Simulation summary

r2SCAN with spin-orbit coupling gives Mn₂MoF₇ (No. 5) a weak ferromagnetic component of the moment per magnetic ion of 0.031 Bohr magnetons and a canting angle of 0.31 degrees.